DFT results

Formula, Symmetry, Case, Theory, Remark, Result, experiment
Ti2Pt3Rh3, R-3m, -, PET-OMat-S (machine-learned potential), -, formation energy -0.8 eV/atom, -
Kr, Fm-3m, -, r2SCAN+D3(BJ), -, bulk modulus 3 GPa, "Kr (fcc, Fm-3m): bulk modulus = 3.4 GPa (0 K)"
Ca6SO2I6, P-31m, -, r2SCAN+D3(BJ)-ATM, -, mean electron effective mass 0.77 m_e, -
BaZrAs2, P6_3/mmc, -1% biaxial strain in the (10-10) plane, GGA-PBEsol, -, "density of states within about 0.2 eV of the Fermi level 0.204 states/eV per atom; energy relative to the unstrained cell 2.007 meV/atom; mean in-plane stress, positive in tension -1.218 GPa", -
La4SnSe3, I4/mmm, -, PET-OMat-S (machine-learned potential), without LO-TO splitting, highest zone-center phonon frequency 169 cm-1, -
In4Se3S2, C2/m, -, PET-OMat-S (machine-learned potential), -, bulk modulus 40 GPa, -
SbGaCl6, R-3, -, SevenNet-0 (machine-learned potential), -, formation energy -0.9 eV/atom, -
Nb4W2RuCu, R-3m, -, LDA, -, density of states within about 0.2 eV of the Fermi level 0.604 states/eV per atom, -
MgCoAl4O8, F-43m, -, LDA+U, -, net magnetic moment 0.2 μB/atom, -
Ga3B2As4Sb, Cm, on the lattice of In3B2As4Sb, GGA-PBEsol, -, calculated band gap 0.0 eV, -
C11H17NO3, P1, -1.5% uniaxial strain along [001], DD-r2SCANH, -, calculated smallest direct gap 7.739 eV, -
infinite-layer CaCuO2, -, -, r2SCAN-L, -, formation energy -2.0 eV/atom, -
alpha-WC, -, +3% uniaxial strain along [11-20], r²SCAN, -, lattice constant a 2.914 Å; lattice constant c 2.826 Å; density 15.36 g/cm³; mean distance to the nearest neighbour 2.193 Å; shortest distance from C to its first shell of neighbours 2.193 Å; longest distance from C to its first shell of neighbours 2.218 Å, "unstrained WC (WC type, P-6m2): a = 2.906, c = 2.837 Å; unstrained WC (α, hexagonal, P-6m2): density = 15.7 g/cm³ (293 K)"
NbCr3Al2C2, P3m1, -, HISS, -, volume 11 Å³/atom, -
Ni7CuN2, P4/mmm, on the lattice of Mn7CuN2, HSE12s, -, largest spin moment on one atom 0.992 μB, -
CdIrF6, R-3, -, GGA-PBEsol, -, density of states within about 0.2 eV of the Fermi level 0.859 states/eV per atom; spin polarisation near the Fermi level -97.72 %; shear modulus (Hill average) 13.53 GPa; Young's modulus (Hill average) 34.24 GPa; elastic constant C11 35.39 GPa; elastic constant C12 8.62 GPa, -
LaLiCdAs2, P3m1, -0.75% biaxial strain in the (0001) plane, HSE, -, calculated band gap 1.2 eV, -
AlZr5C6, C2/m, -, HSE, -, density of states within about 0.4 eV of the Fermi level 0.272 states/eV per atom, -
Ti2MnRh2CuGa2, P-4m2, -, PET-OMat-S (machine-learned potential), -, formation energy -0.6 eV/atom, -
AgNiI4, C2, -, HSE, -, largest spin moment on one atom 1.516 μB, -
ordered Bi2S0.5Te2.5, Cm, -, HSEsol, -, calculated smallest direct gap 0.817 eV, -
LiScO2, R-3m, -, r²SCAN, -, volume 12 Å³/atom, -
In4GaP4Bi, R3m, -, SOGGA11, -, density of states within about 0.2 eV of the Fermi level 0.177 states/eV per atom, -
La2Pd4Ga3Si, P-4m2, -, HISS, doubtful, density of states within about 0.2 eV of the Fermi level 0.395 states/eV per atom, -